Relaxed structures from a DFT study of an adatom of Zr on free-standing monolayer h-BN

They can include metastable forms and reference structures, such as a clean host or a free molecule. Learned potentials proposed many of the starting structures, and made any amorphous part.

A slab (B81N81Zr, charge +2, net moment 2 μB), relaxed in r2SCAN+rVV10:
163
Lattice="22.4948 0 0 -11.2474 19.4811 0 0 0 16" pbc="T T F"
B 10.001 0.003 6.938
B 12.493 0.004 6.938
N 9.998 1.444 6.939
N 12.496 1.444 6.94
B 8.754 2.168 6.947
B 11.247 2.167 6.936
B 13.74 2.169 6.948
N 8.749 3.608 6.942
N 11.247 3.608 6.934
N 13.745 3.608 6.944
B 7.504 4.332 6.946
B 10 4.33 6.934
B 12.495 4.33 6.935
B 14.99 4.332 6.949
N -2.501 5.772 6.95
N 0 5.77 6.941
N 2.501 5.771 6.947
N 5.001 5.772 6.945
N 7.5 5.772 6.938
N 9.998 5.771 6.933
N 12.496 5.772 6.934
N 14.995 5.772 6.941
N 17.494 5.772 6.949
B -1.252 6.498 6.936
B 1.252 6.498 6.935
B 3.754 6.497 6.938
B 6.253 6.494 6.936
B 8.751 6.491 6.934
B 11.247 6.491 6.934
B 13.744 6.492 6.936
B 16.242 6.495 6.939
B 18.741 6.497 6.941
N -3.75 7.936 6.93
N -1.25 7.935 6.924
N 1.251 7.935 6.923
N 3.751 7.936 6.927
N 6.25 7.935 6.932
N 8.749 7.935 6.937
N 11.247 7.935 6.942
N 13.746 7.935 6.939
N 16.245 7.936 6.934
B -2.501 8.659 6.922
B 0 8.66 6.918
B 2.501 8.659 6.92
B 5.001 8.656 6.927
B 7.5 8.653 6.936
B 9.998 8.65 6.945
B 12.497 8.65 6.946
B 14.995 8.653 6.938
B 17.494 8.657 6.929
N -5 10.1 6.929
N -2.5 10.101 6.918
N 0.001 10.101 6.913
N 2.501 10.101 6.916
N 5.001 10.1 6.926
N 7.5 10.099 6.943
N 14.996 10.099 6.946
B -3.749 10.821 6.922
B -1.249 10.823 6.913
B 1.25 10.823 6.912
B 3.75 10.821 6.92
B 6.248 10.816 6.937
B 16.247 10.816 6.939
N -6.25 12.264 6.947
N -3.75 12.266 6.923
N -1.25 12.266 6.913
N 1.251 12.266 6.912
N 3.752 12.266 6.922
N 6.251 12.264 6.945
B -4.996 12.983 6.934
B -2.498 12.986 6.918
B 0 12.988 6.912
B 2.499 12.987 6.917
B 4.997 12.983 6.933
N -5 14.431 6.94
N -2.5 14.432 6.923
N 0.001 14.432 6.917
N 2.501 14.432 6.923
N 5.002 14.432 6.939
B -3.744 15.152 6.934
B -1.248 15.153 6.921
B 1.248 15.153 6.921
B 3.744 15.152 6.934
N -3.748 16.597 6.947
N -1.249 16.596 6.928
N 1.25 16.597 6.928
N 3.749 16.597 6.947
B -2.494 17.319 6.939
B 0 17.319 6.928
B 2.493 17.319 6.939
N -2.499 18.761 6.946
N 0 18.761 6.934
N 2.498 18.761 6.947
B 0.004 0.048 7.033
B 5.019 0.009 7.023
B 7.508 0.005 6.964
B 14.985 0.006 6.965
B 17.475 0.011 7.021
N 5.002 1.444 7.019
N 7.5 1.444 6.966
N 14.994 1.445 6.967
N 17.492 1.445 7.021
N -0.001 1.452 6.997
B -1.264 2.187 7.011
B 1.263 2.187 7.008
B 3.767 2.177 7.022
B 6.261 2.171 6.981
B 16.233 2.172 6.984
B 18.727 2.178 7.025
N -1.252 3.608 6.982
N 1.252 3.608 6.979
N 3.752 3.608 6.986
N 6.251 3.608 6.965
N 16.243 3.609 6.969
N 18.743 3.608 6.99
B 0 4.34 6.961
B 2.509 4.339 6.97
B 5.008 4.335 6.964
B 17.486 4.336 6.967
B 19.986 4.34 6.974
N 9.998 10.098 6.963
N 12.497 10.098 6.964
B 8.748 10.81 6.961
B 11.248 10.807 6.979
B 13.748 10.811 6.963
N 8.749 12.262 6.981
N 11.248 12.261 7.015
N 13.746 12.263 6.985
B 7.495 12.973 6.966
B 9.997 12.963 7.016
B 12.5 12.964 7.02
B 15.001 12.973 6.97
N -7.499 14.427 6.979
N 7.501 14.429 6.975
B -8.735 15.128 7.007
B -6.239 15.146 6.959
B 6.24 15.147 6.957
B 8.738 15.125 6.999
N -8.74 16.59 6.996
N -6.246 16.596 6.978
N 6.248 16.598 6.977
N 8.745 16.593 6.987
B -9.954 17.295 7.033
B -7.472 17.316 7.008
B -4.985 17.319 6.97
B 4.985 17.32 6.97
B 7.47 17.321 7.002
B 9.96 17.294 6.99
N -4.997 18.761 6.986
N 4.997 18.762 6.987
B 2.537 0.021 7.114
B 19.956 0.024 7.114
N 2.5 1.443 7.069
N 19.993 1.443 7.07
N 9.999 14.428 7.057
N 12.497 14.428 7.065
B 11.249 15.106 7.108
N -7.498 18.76 7.07
N 7.497 18.762 7.063
N 11.246 16.607 7.184
N -10.01 18.752 7.183
N 10.007 18.752 7.19
Zr 11.206 18.014 9.088

A slab (B81N81Zr, charge +2, net moment 2 μB), relaxed in r2SCAN+rVV10:
163
Lattice="22.4948 0 0 -11.2474 19.4811 0 0 0 16" pbc="T T F"
B 7.502 0.011 6.941
B 9.995 0.011 6.941
B -2.499 8.667 6.944
B 0.002 8.667 6.95
N -4.999 10.108 6.941
N -2.499 10.107 6.934
N 0.001 10.108 6.941
B -6.248 10.828 6.945
B -3.749 10.83 6.932
B -1.249 10.83 6.931
B 1.25 10.828 6.945
N -6.25 12.273 6.938
N -3.749 12.273 6.924
N -1.249 12.273 6.924
N 1.252 12.273 6.938
B -7.495 12.99 6.949
B -4.997 12.994 6.926
B -2.499 12.995 6.919
B -0.001 12.994 6.926
B 2.497 12.99 6.949
N -7.499 14.439 6.945
N -4.999 14.439 6.924
N -2.499 14.439 6.916
N 0.001 14.439 6.924
N 2.501 14.439 6.945
B -6.243 15.159 6.934
B -3.747 15.16 6.919
B -1.251 15.16 6.919
B 1.245 15.159 6.934
N -6.247 16.604 6.942
N -3.749 16.604 6.923
N -1.25 16.604 6.923
N 1.249 16.604 6.943
B -4.992 17.327 6.934
B -2.499 17.326 6.924
B -0.006 17.327 6.935
N -4.997 18.769 6.945
N -2.499 18.769 6.933
N -0.001 18.769 6.945
B 2.521 0.017 7.02
B 5.01 0.013 6.965
B 12.487 0.013 6.966
B 14.976 0.017 7.021
B 19.996 0.051 6.987
N 2.504 1.452 7.023
N 5.002 1.452 6.975
N 7.5 1.452 6.952
N 9.997 1.452 6.952
N 12.495 1.452 6.976
N 14.993 1.452 7.024
N 19.996 1.454 6.994
B -1.231 2.194 7.011
B 1.27 2.185 7.028
B 3.763 2.179 6.994
B 6.255 2.176 6.964
B 8.748 2.175 6.954
B 11.241 2.176 6.964
B 13.734 2.179 6.995
B 16.226 2.185 7.029
B 18.728 2.194 7.012
N -1.247 3.614 6.994
N 1.253 3.616 7.003
N 3.753 3.616 6.988
N 6.251 3.616 6.971
N 8.748 3.616 6.965
N 11.246 3.616 6.971
N 13.744 3.616 6.989
N 16.243 3.616 7.004
N 18.744 3.614 6.994
B -2.499 4.347 6.978
B 0.011 4.347 6.99
B 2.511 4.343 6.988
B 5.006 4.34 6.977
B 7.501 4.338 6.97
B 9.996 4.338 6.97
B 12.49 4.34 6.978
B 14.986 4.343 6.989
B 17.486 4.347 6.991
N -2.499 5.776 6.965
N 0.002 5.779 6.974
N 2.502 5.78 6.978
N 5.001 5.78 6.978
N 7.499 5.78 6.978
N 9.997 5.78 6.978
N 12.496 5.78 6.979
N 14.994 5.78 6.979
N 17.494 5.779 6.974
B -3.752 6.506 6.962
B -1.246 6.506 6.961
B 1.256 6.505 6.97
B 3.755 6.503 6.976
B 6.252 6.5 6.98
B 8.748 6.499 6.982
B 11.245 6.5 6.98
B 13.742 6.503 6.976
B 16.241 6.505 6.971
N -3.749 7.942 6.951
N -1.249 7.942 6.951
N 1.252 7.943 6.961
N 3.751 7.944 6.974
N 6.25 7.943 6.987
N 8.748 7.943 6.993
N 11.247 7.943 6.987
N 13.746 7.944 6.974
N 16.245 7.943 6.961
B -5 8.667 6.95
B 2.502 8.665 6.964
B 5.001 8.662 6.981
B 7.499 8.659 6.996
B 9.997 8.659 6.996
B 12.496 8.662 6.982
B 14.995 8.665 6.964
N 2.501 10.108 6.959
N 5 10.107 6.986
N 7.499 10.106 7.011
N 9.998 10.106 7.012
N 12.496 10.107 6.986
N 14.996 10.108 6.96
B 3.749 10.824 6.971
B 6.248 10.819 7.004
B 8.748 10.816 7.024
B 11.248 10.819 7.004
B 13.748 10.824 6.971
N 3.751 12.272 6.97
N 6.25 12.271 7.017
N 11.247 12.271 7.017
N 13.746 12.272 6.971
B 4.995 12.982 6.992
B 7.496 12.973 7.05
B 10 12.973 7.05
B 12.502 12.982 6.992
N 4.999 14.436 6.989
N 12.497 14.435 6.989
B 6.236 15.137 7.016
B 11.261 15.137 7.016
B -8.738 15.154 6.963
B 3.74 15.154 6.963
N -8.745 16.604 6.976
N 3.747 16.604 6.977
N 6.24 16.598 6.996
N 11.256 16.598 6.996
B -9.971 17.324 7.005
B -7.484 17.327 6.966
B 2.486 17.327 6.966
B 4.972 17.324 7.006
B 7.459 17.297 7.031
B 10.038 17.297 7.031
N -7.496 18.769 6.983
N 2.498 18.769 6.984
B 0.04 0.029 7.109
B 17.456 0.029 7.11
N 0.003 1.451 7.065
N 17.494 1.451 7.066
N 8.748 12.271 7.053
N 7.499 14.438 7.084
N 9.998 14.438 7.084
B 8.748 15.117 7.123
N -9.996 18.768 7.063
N 4.998 18.768 7.064
N 8.748 16.617 7.181
N 7.51 18.763 7.182
N 9.987 18.763 7.181
Zr 8.749 18.093 9.084

A slab (B81N81Zr, net moment 4 μB), relaxed in r2SCAN+rVV10:
163
Lattice="22.4948 0 0 -11.2474 19.4811 0 0 0 16" pbc="T T F"
B 5.004 0 6.94
N 2.502 1.442 6.945
N -1.25 3.625 6.91
B -2.501 4.339 6.939
B 0.002 4.339 6.93
N -2.501 5.778 6.939
N 0.002 5.778 6.932
B -1.25 6.499 6.935
B 1.252 6.498 6.949
N -1.25 7.94 6.942
B 0.001 8.661 6.948
N -7.496 14.428 6.942
N -4.998 14.43 6.946
B -8.745 15.148 6.936
B -6.247 15.15 6.938
B -3.748 15.152 6.948
N -8.743 16.591 6.915
N -6.246 16.594 6.929
N -3.748 16.595 6.948
N 3.747 16.594 6.948
N 6.244 16.591 6.937
N 11.25 16.593 6.943
B -9.99 17.31 6.914
B -7.494 17.314 6.918
B -4.996 17.316 6.941
B 4.995 17.314 6.942
B 7.491 17.31 6.934
N -9.982 18.751 6.889
N -7.492 18.758 6.917
N -4.996 18.759 6.947
N 4.993 18.758 6.945
N 7.483 18.751 6.914
B -8.739 19.478 6.915
B 6.239 19.478 6.943
B 7.5 0 6.964
B 9.998 0 6.978
B 12.495 0 6.978
B 14.992 0 6.964
N 0.001 1.443 6.974
N 5.001 1.443 6.955
N 7.499 1.443 6.978
N 9.998 1.443 6.992
N 12.496 1.443 6.991
N 14.995 1.443 6.98
N 17.493 1.443 6.973
N 19.995 1.443 6.99
B -1.25 2.189 6.97
B 1.262 2.171 6.965
B 3.753 2.165 6.958
B 6.251 2.165 6.975
B 8.749 2.165 6.993
B 11.247 2.165 6.999
B 13.745 2.165 6.994
B 16.243 2.166 6.984
B 18.734 2.171 6.987
N 1.251 3.61 6.952
N 3.75 3.608 6.971
N 6.249 3.608 6.991
N 8.748 3.608 7.007
N 11.247 3.608 7.012
N 13.746 3.608 7.006
N 16.245 3.608 6.994
N 18.745 3.61 6.971
B 2.502 4.332 6.962
B 5.001 4.33 6.986
B 7.499 4.33 7.005
B 9.998 4.33 7.015
B 12.497 4.33 7.014
B 14.995 4.33 7.003
B 17.493 4.332 6.982
N 2.501 5.774 6.961
N 5 5.773 6.991
N 7.499 5.772 7.013
N 9.998 5.772 7.022
N 12.497 5.772 7.019
N 14.996 5.773 7.004
N 17.495 5.774 6.976
B -3.751 6.498 6.959
B 3.751 6.495 6.978
B 6.249 6.494 7.004
B 8.748 6.494 7.019
B 11.247 6.494 7.022
B 13.746 6.494 7.012
B 16.245 6.495 6.99
N -3.75 7.939 6.959
N 1.251 7.939 6.953
N 3.75 7.938 6.979
N 6.249 7.937 7.004
N 8.748 7.937 7.019
N 11.247 7.937 7.02
N 13.747 7.937 7.008
N 16.246 7.938 6.986
B -5 8.66 6.972
B -2.5 8.661 6.951
B 2.501 8.66 6.967
B 5 8.659 6.991
B 7.499 8.658 7.01
B 9.998 8.658 7.017
B 12.497 8.658 7.011
B 14.996 8.659 6.994
N -4.999 10.102 6.967
N -2.499 10.103 6.953
N 0 10.103 6.952
N 2.5 10.102 6.967
N 4.999 10.101 6.987
N 7.499 10.101 7.003
N 9.998 10.101 7.009
N 12.497 10.101 7.001
N 14.997 10.101 6.985
B -6.249 10.823 6.972
B -3.749 10.824 6.959
B -1.25 10.824 6.953
B 1.25 10.824 6.959
B 3.75 10.823 6.975
B 6.249 10.822 6.991
B 8.748 10.822 7.002
B 11.248 10.822 6.999
B 13.747 10.822 6.987
N -6.248 12.265 6.961
N -3.749 12.266 6.955
N -1.25 12.266 6.954
N 1.25 12.266 6.959
N 3.749 12.265 6.969
N 6.248 12.265 6.98
N 8.748 12.265 6.989
N 11.248 12.265 6.985
N 13.747 12.265 6.971
B -7.497 12.986 6.959
B -4.998 12.987 6.954
B -2.499 12.988 6.954
B 0 12.988 6.956
B 2.499 12.987 6.961
B 4.998 12.986 6.969
B 7.498 12.986 6.978
B 9.998 12.986 6.982
B 12.498 12.986 6.97
N -2.499 14.43 6.952
N 0 14.43 6.956
N 2.499 14.43 6.957
N 4.997 14.428 6.958
N 7.498 14.429 6.963
N 9.998 14.429 6.969
N 12.498 14.429 6.95
B 6.246 15.148 6.953
B 8.747 15.148 6.963
B 11.249 15.148 6.955
B -1.25 15.152 6.956
B 1.249 15.152 6.957
B 3.748 15.151 6.954
N -1.25 16.595 6.959
N 1.249 16.595 6.959
N 8.746 16.593 6.954
B -2.499 17.316 6.958
B 0 17.317 6.964
B 2.497 17.316 6.957
B 9.998 17.303 6.966
N -2.498 18.76 6.967
N -0.001 18.76 6.974
N 2.497 18.759 6.966
N 9.998 18.759 6.975
B -11.226 19.469 6.957
B 8.727 19.469 6.972
Zr 21.263 0.714 9.111

A slab (B81N81Zr, net moment 2 μB), relaxed in r2SCAN+rVV10:
163
Lattice="22.4948 0 0 -11.2474 19.4811 0 0 0 16" pbc="T T F"
N -1.25 3.626 6.922
N -1.249 12.266 6.946
B -2.499 12.987 6.95
N -2.499 14.43 6.948
N -8.744 16.591 6.943
N -6.246 16.594 6.948
B -9.99 17.31 6.941
B -7.494 17.314 6.943
N -9.981 18.75 6.901
N -7.492 18.758 6.945
N 7.482 18.751 6.927
B -8.738 19.478 6.942
B 5.004 0 6.976
B 7.5 0 7.006
B 9.998 0 7.025
B 12.496 0 7.026
B 14.992 0 7.01
N -0.004 1.44 7.002
N 2.501 1.442 6.98
N 5 1.443 7.001
N 7.499 1.443 7.036
N 14.996 1.443 7.039
N 17.496 1.442 7.018
N 20.001 1.44 7.02
B -1.249 2.194 6.981
B 1.262 2.171 7.004
B 3.753 2.165 7.002
B 6.25 2.165 7.034
B 16.243 2.165 7.041
B 18.734 2.171 7.033
N 1.25 3.608 6.985
N 3.75 3.608 7.021
N 18.746 3.609 7.013
B -2.501 4.339 6.968
B 0.002 4.339 6.953
B 2.502 4.331 7.004
B 5 4.33 7.047
B 17.494 4.331 7.036
N -2.501 5.778 6.968
N 0.002 5.778 6.955
N 2.501 5.773 7
N 17.496 5.773 7.03
B -3.751 6.497 6.998
B -1.249 6.498 6.957
B 1.252 6.497 6.977
B 3.751 6.495 7.028
N -3.75 7.939 6.991
N -1.249 7.939 6.956
N 1.251 7.939 6.975
N 3.75 7.937 7.025
N 16.246 7.937 7.045
B -5 8.66 7.012
B -2.5 8.66 6.968
B 0.001 8.66 6.961
B 2.501 8.66 6.996
B 5 8.658 7.048
N -4.999 10.102 6.998
N -2.499 10.102 6.96
N 0.001 10.102 6.956
N 2.5 10.102 6.988
N 4.999 10.101 7.037
N 14.997 10.101 7.044
B -6.249 10.823 7.012
B -3.749 10.823 6.972
B -1.249 10.824 6.952
B 1.25 10.823 6.967
B 3.75 10.823 7.006
B 6.249 10.822 7.049
N -6.248 12.265 6.991
N -3.749 12.266 6.96
N 1.25 12.266 6.959
N 3.749 12.265 6.992
N 6.249 12.265 7.029
N 13.747 12.265 7.025
B -7.497 12.986 6.996
B -4.998 12.987 6.968
B 0 12.987 6.95
B 2.5 12.987 6.971
B 4.999 12.986 7.003
B 7.498 12.986 7.032
B 9.998 12.986 7.045
B 12.498 12.986 7.026
N -7.497 14.428 6.972
N -4.998 14.43 6.956
N 0 14.43 6.952
N 2.499 14.43 6.965
N 4.998 14.428 6.985
N 7.498 14.429 7.007
N 9.998 14.43 7.02
N 12.498 14.429 6.995
B -8.745 15.148 6.971
B 6.247 15.148 6.987
B 8.748 15.149 7.007
B 11.249 15.149 7
B -6.247 15.15 6.957
B -3.748 15.152 6.953
B -1.249 15.152 6.955
B 1.249 15.152 6.962
B 3.748 15.15 6.973
N -3.748 16.595 6.961
N -1.249 16.595 6.97
N 1.249 16.595 6.974
N 3.747 16.594 6.97
N 6.245 16.591 6.966
N 8.747 16.595 6.989
N 11.249 16.595 6.98
B -4.997 17.316 6.961
B -2.498 17.317 6.977
B 0 17.317 6.985
B 2.498 17.316 6.983
B 4.995 17.314 6.97
B 7.491 17.31 6.96
B 9.998 17.303 7.006
N -4.996 18.759 6.979
N -2.498 18.76 7.003
N 0 18.76 7.012
N 2.497 18.759 7.006
N 4.993 18.758 6.979
N 9.998 18.765 7.003
B -11.221 19.466 6.969
B 6.239 19.478 6.975
B 8.723 19.466 6.985
N 9.998 1.443 7.057
N 12.497 1.443 7.057
B 8.749 2.165 7.063
B 11.247 2.165 7.073
B 13.746 2.165 7.064
N 6.249 3.608 7.059
N 8.748 3.608 7.089
N 11.248 3.608 7.099
N 13.747 3.608 7.088
N 16.247 3.608 7.059
B 7.499 4.329 7.084
B 9.998 4.329 7.104
B 12.497 4.329 7.102
B 14.996 4.33 7.079
N 4.999 5.772 7.056
N 7.499 5.772 7.098
N 9.998 5.772 7.117
N 12.497 5.772 7.113
N 14.997 5.772 7.083
B 6.249 6.494 7.079
B 8.748 6.494 7.111
B 11.248 6.494 7.118
B 13.747 6.494 7.098
B 16.245 6.495 7.055
N 6.249 7.937 7.077
N 8.748 7.937 7.11
N 11.248 7.937 7.114
N 13.747 7.937 7.091
B 7.499 8.658 7.091
B 9.998 8.658 7.109
B 12.497 8.658 7.098
B 14.996 8.658 7.062
N 7.499 10.101 7.077
N 9.998 10.101 7.094
N 12.497 10.101 7.08
B 8.748 10.822 7.078
B 11.248 10.822 7.078
B 13.747 10.822 7.052
N 8.748 12.266 7.055
N 11.248 12.265 7.053
Zr 21.263 0.714 9.099

A slab (B81N81Zr, charge +1, net moment 3 μB), relaxed in r2SCAN+rVV10:
163
Lattice="22.4948 0 0 -11.2474 19.4811 0 0 0 16" pbc="T T F"
B 5.007 0.001 6.938
B 7.502 0.001 6.917
B 9.998 0.001 6.91
B 12.494 0.001 6.919
B 14.989 0.001 6.945
N 7.499 1.444 6.932
N 9.998 1.444 6.923
N 12.497 1.444 6.932
B 6.254 2.167 6.948
B 8.75 2.166 6.932
B 11.246 2.166 6.93
B 13.742 2.167 6.947
N 8.749 3.608 6.943
N 11.247 3.608 6.939
N 13.746 3.609 6.95
B 9.998 4.331 6.943
B 12.494 4.331 6.942
N -2.501 5.775 6.939
N 0.002 5.775 6.939
N 9.998 5.773 6.947
N 12.497 5.773 6.942
N 14.995 5.773 6.949
B -3.754 6.5 6.935
B -1.25 6.5 6.923
B 1.255 6.5 6.934
B 3.754 6.497 6.945
B 11.246 6.494 6.944
B 13.744 6.495 6.941
B 16.241 6.497 6.941
N -3.75 7.937 6.913
N -1.249 7.937 6.904
N 1.251 7.937 6.913
N 3.751 7.937 6.927
N 6.25 7.937 6.943
N 11.247 7.937 6.946
N 13.746 7.937 6.934
N 16.245 7.937 6.924
B -5.002 8.661 6.911
B -2.501 8.661 6.901
B 0.002 8.661 6.9
B 2.503 8.66 6.912
B 5.002 8.659 6.929
B 7.5 8.657 6.946
B 9.998 8.657 6.949
B 12.496 8.657 6.938
B 14.994 8.659 6.923
N -5 10.101 6.902
N -2.5 10.101 6.895
N 0.001 10.101 6.893
N 2.501 10.101 6.9
N 5 10.101 6.92
N 7.499 10.101 6.944
N 12.497 10.101 6.937
N 14.996 10.101 6.916
B -6.25 10.822 6.907
B -3.75 10.823 6.898
B -1.249 10.824 6.893
B 1.251 10.823 6.893
B 3.751 10.822 6.906
B 6.25 10.82 6.932
B 11.247 10.819 6.948
B 13.746 10.82 6.926
N -6.249 12.265 6.906
N -3.749 12.266 6.901
N -1.249 12.266 6.897
N 1.25 12.266 6.891
N 3.75 12.265 6.902
N 6.249 12.265 6.933
N 13.746 12.265 6.927
B -7.498 12.984 6.916
B -4.999 12.986 6.904
B -2.499 12.987 6.9
B 0 12.987 6.893
B 2.5 12.986 6.894
B 4.999 12.984 6.918
B 12.498 12.981 6.945
N -7.498 14.429 6.919
N -4.999 14.43 6.907
N -2.499 14.431 6.901
N 0 14.431 6.892
N 2.5 14.43 6.894
N 4.999 14.429 6.922
B -8.745 15.144 6.938
B -6.247 15.149 6.91
B 3.748 15.149 6.908
B 6.246 15.144 6.947
B -3.748 15.151 6.903
B -1.249 15.152 6.895
B 1.249 15.151 6.891
N -8.747 16.592 6.941
N -6.248 16.595 6.911
N -3.749 16.596 6.902
N -1.25 16.596 6.894
N 1.25 16.596 6.895
N 3.749 16.595 6.915
B -7.492 17.313 6.926
B -4.996 17.316 6.908
B -2.498 17.317 6.899
B -0.001 17.317 6.896
B 2.496 17.316 6.909
B 4.993 17.313 6.936
N -7.495 18.76 6.941
N -4.998 18.761 6.919
N -2.499 18.76 6.906
N 0 18.76 6.906
N 2.499 18.76 6.924
B 2.516 -0.001 6.964
B 17.48 -0.001 6.973
N 2.5 1.444 7.01
N 5 1.444 6.957
N 14.996 1.444 6.96
N 17.496 1.444 7.014
B -1.25 2.199 7
B 1.273 2.178 7.047
B 3.76 2.169 6.984
B 16.236 2.169 6.986
B 18.723 2.178 7.05
N -1.25 3.62 6.954
N 1.251 3.608 7.01
N 3.751 3.609 6.987
N 6.25 3.609 6.958
N 16.245 3.609 6.984
N 18.745 3.608 7.011
B -2.506 4.344 6.965
B 0.007 4.344 6.964
B 2.509 4.336 6.983
B 5.006 4.333 6.967
B 7.502 4.331 6.951
B 14.99 4.333 6.96
B 17.487 4.336 6.982
N 2.501 5.773 6.954
N 5 5.773 6.957
N 7.499 5.773 6.954
N 17.495 5.773 6.953
B 6.252 6.495 6.951
B 8.749 6.494 6.95
N 8.749 7.937 6.951
N 9.998 10.1 6.952
B 8.748 10.819 6.952
N 8.748 12.264 6.96
N 11.247 12.264 6.956
B 7.498 12.981 6.952
B 9.998 12.98 6.969
N 7.499 14.429 6.965
N 9.998 14.429 6.991
N 12.497 14.429 6.956
B 8.747 15.14 6.992
B 11.249 15.14 6.986
N 6.247 16.592 6.953
N 8.748 16.594 7.019
N 11.248 16.594 7.013
B -9.989 17.303 6.966
B 7.489 17.303 6.976
N -9.987 18.753 6.954
N 4.996 18.76 6.952
N 7.488 18.753 6.963
B -11.217 19.464 7
B 8.718 19.464 7.004
N -0.007 1.439 7.088
N 20.003 1.439 7.09
B 9.998 17.29 7.053
N 9.998 18.768 7.092
Zr 21.248 0.724 9.109

A slab (B81N81Zr, charge +1, net moment 3 μB), relaxed in r2SCAN+rVV10:
163
Lattice="22.4948 0 0 -11.2474 19.4811 0 0 0 16" pbc="T T F"
B 19.995 0.001 6.828
B 0.022 0.009 7.074
B 2.509 0.004 7.1
B 5.004 0.002 7.109
B 7.5 0.001 7.112
B 9.997 0.001 7.114
B 12.493 0.002 7.116
B 14.987 0.004 7.111
B 17.475 0.009 7.084
N 0.006 1.446 7.069
N 2.503 1.444 7.099
N 5.001 1.444 7.108
N 7.499 1.444 7.112
N 9.998 1.444 7.114
N 12.496 1.444 7.116
N 14.994 1.444 7.109
N 17.491 1.446 7.079
N 19.996 1.429 7.062
B -1.23 2.178 7.079
B 1.266 2.174 7.088
B 3.758 2.169 7.104
B 6.253 2.167 7.11
B 8.748 2.166 7.113
B 11.244 2.167 7.114
B 13.738 2.169 7.112
B 16.23 2.174 7.098
B 18.727 2.178 7.084
N -1.249 3.605 7.104
N 1.253 3.609 7.102
N 3.752 3.609 7.107
N 6.25 3.608 7.111
N 8.748 3.608 7.113
N 11.247 3.608 7.114
N 13.745 3.609 7.113
N 16.244 3.609 7.109
N 18.745 3.605 7.108
B -2.499 4.335 7.108
B 0.008 4.335 7.106
B 2.508 4.334 7.106
B 5.004 4.332 7.109
B 7.5 4.331 7.112
B 9.997 4.33 7.113
B 12.493 4.332 7.114
B 14.989 4.334 7.112
B 17.488 4.335 7.111
N -2.499 5.769 7.115
N 0.001 5.771 7.113
N 2.502 5.773 7.111
N 5 5.773 7.111
N 7.499 5.772 7.112
N 9.998 5.772 7.113
N 12.496 5.773 7.114
N 14.995 5.773 7.115
N 17.495 5.771 7.116
B -3.751 6.496 7.116
B -1.247 6.496 7.114
B 1.254 6.497 7.112
B 3.753 6.496 7.111
B 6.251 6.494 7.112
B 8.748 6.494 7.112
B 11.246 6.494 7.113
B 13.743 6.496 7.114
B 16.243 6.497 7.115
N -3.749 7.935 7.117
N -1.249 7.935 7.116
N 1.251 7.936 7.114
N 3.75 7.937 7.113
N 6.249 7.936 7.113
N 8.748 7.936 7.112
N 11.247 7.936 7.113
N 13.746 7.937 7.114
N 16.246 7.936 7.116
B -5 8.659 7.116
B -2.499 8.659 7.116
B 0.002 8.659 7.115
B 2.502 8.659 7.113
B 5.001 8.657 7.113
B 7.499 8.656 7.112
B 9.998 8.656 7.112
B 12.496 8.657 7.113
B 14.995 8.659 7.114
N -4.999 10.1 7.115
N -2.499 10.1 7.116
N 0.001 10.1 7.115
N 2.5 10.101 7.114
N 5 10.1 7.113
N 7.499 10.1 7.111
N 9.998 10.1 7.111
N 12.497 10.1 7.113
N 14.996 10.101 7.114
B -6.249 10.822 7.114
B -3.749 10.823 7.115
B -1.249 10.823 7.115
B 1.251 10.822 7.114
B 3.75 10.821 7.114
B 6.249 10.818 7.112
B 8.748 10.817 7.109
B 11.248 10.818 7.11
B 13.747 10.821 7.113
N -6.249 12.266 7.114
N -3.749 12.265 7.115
N -1.249 12.265 7.115
N 1.251 12.266 7.115
N 3.75 12.265 7.114
N 6.249 12.264 7.111
N 8.748 12.263 7.107
N 11.248 12.264 7.109
N 13.746 12.265 7.112
B -7.498 12.986 7.112
B -4.998 12.987 7.114
B -2.499 12.987 7.114
B 0 12.987 7.115
B 2.5 12.986 7.115
B 4.999 12.982 7.113
B 7.498 12.978 7.106
B 9.999 12.978 7.105
B 12.498 12.982 7.109
N -7.5 14.431 7.112
N -5 14.431 7.114
N -2.499 14.431 7.115
N 0.001 14.431 7.116
N 2.502 14.431 7.117
N 5.001 14.43 7.113
N 7.499 14.427 7.102
N 9.998 14.427 7.099
N 12.496 14.43 7.108
B -8.746 15.149 7.108
B 3.748 15.149 7.115
B 6.247 15.142 7.106
B 8.748 15.133 7.089
B 11.249 15.142 7.1
B -6.247 15.151 7.112
B -3.748 15.152 7.114
B -1.25 15.152 7.115
B 1.249 15.151 7.116
N -8.75 16.597 7.107
N -6.25 16.596 7.112
N -3.749 16.596 7.114
N -1.249 16.596 7.115
N 1.252 16.596 7.117
N 3.752 16.597 7.116
N 6.251 16.595 7.105
N 8.748 16.589 7.069
N 11.245 16.596 7.097
B -9.992 17.313 7.098
B -7.495 17.317 7.108
B -4.997 17.317 7.112
B -2.499 17.317 7.114
B -0.001 17.317 7.116
B 2.496 17.317 7.117
B 4.994 17.313 7.109
B 7.496 17.293 7.079
B 10.001 17.293 7.073
N -9.999 18.761 7.097
N -7.498 18.761 7.107
N -4.999 18.76 7.112
N -2.499 18.76 7.114
N 0.001 18.76 7.116
N 2.5 18.761 7.117
N 5.001 18.761 7.109
N 7.511 18.766 7.062
N 9.986 18.767 7.054
Zr 8.761 19.47 9.172
